ZrTi7N4 (Amm2); LDA; near-Fermi-level density of states (DOS, window half-width ≈ 0.4 eV) 0.542 states/eV per atom